## Ni3PtGeSi3 in Pm
revTPSS results
remark: doubtful: it includes the strain energy of another functional's geometry
formation energy referenced to the Pm phases of Pt4GeSi3 and Ni4GeSi3: -0.083 meV/atom